DFT results

Calculations on the etch step PF3(g) → F (on 1 Ga) + PF2 (on 1 Ga and 1 N) (PF3 breaking its P-F bond) on bare GaN(10-10) slab (in-plane cell area of 0.99 nm²) with r2SCAN+rVV10 (remark: the saddle covers only a later part of the step; charges from the smooth valence density) yield an overall Bader (AIM) charge on the atoms of gas-phase origin at the TS geometry of 0.48 e.
With r2SCAN+rVV10, we obtain for the etch step (*O)3Si(OCH3) + H2O(g) → (*O)2Si(OCH3)(OH) + *OH (H2O breaking the Si-O back bond) on α-cristobalite SiO2(101) with 4.9 single silanols per nm² (1.63 nm² cell) (remark: charges from the smooth valence density) an overall Bader (AIM) charge on the atoms of gas-phase origin at the TS geometry of -0.07 e and a sum of the Bader charges of the atoms from the gas phase (products adsorbed) of -0.11 e.
Calculations on the etch step SF4(g) → F (on 1 Al) + SF3 (near the surface, with no covalent bond to it), where the SF3 is held as a cation (SF4 breaking its S-F bond) on clean α-Al2O3(0001) surface (in-plane cell area of 1.37 nm²) with r2SCAN+rVV10 (remark: charges from the smooth valence density) yield an overall Bader (AIM) charge on the atoms of gas-phase origin at the TS geometry of -0.22 e and a sum of the Bader charges of the atoms from the gas phase (products adsorbed) of -0.20 e.
Calculations on the etch step (*N)2SiF2 + H2O(g) → (*N)SiF2(OH) + *NH (H2O breaking the Si-N back bond; once the site has reacted with 1 HF; the site also has a dative bond to *NH2) on (0001) face of beta-Si3N4 carrying 6.0 OH and 6.0 NH groups per square nanometer (in-plane cell area of 1.50 nm²) with r2SCAN+rVV10 (remark: the surface is metastable, as it has a lower form; charges from the smooth valence density) yield a sum of the Bader charges of the atoms from the gas phase (products adsorbed) of -0.30 e.
With r2SCAN+rVV10, we obtain for the etch step *ZrF4 + HF(g) → *ZrF4-F + H (on 1 O) (HF splitting its H-F bond) on fluorinated monoclinic ZrO2(-111), with 18.0 F per nm² (at a site with one Zr that starts bonded to O at 1.97, O at 1.99, O at 2.24, F at 2.02, F at 2.07, F at 2.16 and F at 2.36 Å, 1.33 nm² cell) (remark: the surface is metastable, as it has a lower form; charges from the smooth valence density) an overall Bader (AIM) charge on the atoms of gas-phase origin at the TS geometry of 0.01 e.
Calculations on the etch step NF3(g) → F (on 1 Mg) + NF2 (on 3 Mg and 1 O) (NF3 breaking its N-F bond) on bare MgO(100) slab (in-plane cell area of 1.41 nm²) with r2SCAN+rVV10 (remark: charges from the smooth valence density) yield an overall Bader (AIM) charge on the atoms of gas-phase origin at the TS geometry of -0.48 e and a sum of the Bader charges of the atoms from the gas phase (products adsorbed) of -1.00 e.
Calculations on the etch step *AlF + *NH + HF(g) → *AlF-F + *NH-H (HF splitting its H-F bond over AlF and NH) on F/H-terminated AlN(10-10) (one F per surface Al, one H per surface N) (in-plane cell area of 0.93 nm²) with r2SCAN+rVV10 (remark: charges from the smooth valence density) yield an overall Bader (AIM) charge on the atoms of gas-phase origin at the TS geometry of -0.21 e and a sum of the Bader charges of the atoms from the gas phase (products adsorbed) of -0.30 e.
Calculations on the reaction Al(CH3)3(g) → Al(CH3)2* + CH3* (dissociative adsorption; Al(CH3)2 goes to the P atom and CH3 to the Ga atom) at two bonded surface atoms (bare Ga and bare P) on clean GaP(110) (1.25 nm² cell) with r2SCAN+rVV10 (remark: charges from the smooth valence density) yield a total Bader charge of the atoms that came from the gas (at the transition state) of 0.32 e and a total Bader charge of the atoms that came from the gas (with the products adsorbed) of 0.35 e.
With r2SCAN+rVV10, we obtain for the etch step HBr(g) → Br (on 1 Sn) + H (on 1 O) (HBr splitting its H-Br bond, starting over Sn and O) on adsorbate-free rutile SnO2(110) (in-plane cell area of 1.29 nm²) (remark: sensitive to the slab's thickness; charges from the smooth valence density) a sum of the Bader charges of the atoms from the gas phase (products adsorbed) of 0.13 e.
Calculations on the etch step CF3I(g) → CF3 (on 1 O) + I (on 2 Zn) (CF3I breaking its C-I bond) on bare amorphous InGaZnO4 (1.16 nm² cell) with r2SCAN+rVV10 (remark: one patch of a glass that a learned potential made; charges from the smooth valence density) yield an overall Bader (AIM) charge on the atoms of gas-phase origin at the TS geometry of 0.04 e and a sum of the Bader charges of the atoms from the gas phase (products adsorbed) of 0.11 e.
With r2SCAN+rVV10, we obtain for the reaction AsH3(g) → AsH2* + H* (dissociative adsorption; AsH2 goes to the In atom and H to the P atom) at two top atoms that surface each other across a trough (bare In and bare P) on clean InP(110) slab (simulation cell of area 1.47 nm²) (remark: charges from the smooth valence density) a total Bader charge of the atoms that came from the gas (at the transition state) of -0.08 e and a total Bader charge of the atoms that came from the gas (with the products adsorbed) of -0.70 e.
Calculations on the etch step *ZnF + HF(g) → *ZnF-F + H (on 1 O) (HF splitting its H-F bond) on fluorinated wurtzite ZnO(0001), with 5.6 bridging F per nm² (initial O–Zn bond lengths of 1.93, 1.93, 1.93 and 1.98 Å for one O at the site, 1.08 nm² cell) with r2SCAN+rVV10 (remark: the polar slab has an unscreened field; charges from the smooth valence density) yield an overall Bader (AIM) charge on the atoms of gas-phase origin at the TS geometry of -0.11 e and a sum of the Bader charges of the atoms from the gas phase (products adsorbed) of -0.17 e.
Calculations on the etch step (*C)3SiH + H2O(g) → (*C)2SiH(OH) + *CH (H2O breaking the Si-C back bond) on 4H-SiC(0001) surface with each topmost Si atom terminated by one H atom (in-plane cell area of 0.98 nm²) with r2SCAN+rVV10 (remark: on the hexagonally stacked one of this polytype's two terraces; charges from the smooth valence density) yield an overall Bader (AIM) charge on the atoms of gas-phase origin at the TS geometry of -0.21 e and a sum of the Bader charges of the atoms from the gas phase (products adsorbed) of -0.92 e.
With r2SCAN+rVV10, we obtain for the etch step HCl(g) → Cl (on 2 In) + H (on 1 O) (HCl splitting its H-Cl bond, starting over In and O) on clean (111) face of In2O3 in the bixbyite structure (in-plane cell area of 1.78 nm²) (remark: charges from the smooth valence density) a sum of the Bader charges of the atoms from the gas phase (products adsorbed) of -0.02 e.